DFT results

InAlGaAs2P in Cm
functional: DFT-PBEsol
mean electron effective mass: 0.07 m_e

Na4ZnAs2 in R-3m
functional: DFT-PBEsol
mean electron effective mass: 0.15 m_e

BiSb3Se4Te2 in Pm
functional: r2SCAN+rVV10
mean electron effective mass: 0.13 m_e

Zr2Pt2GeSn in R3m
functional: DFT-r2SCAN
mean electron effective mass: 0.96 m_e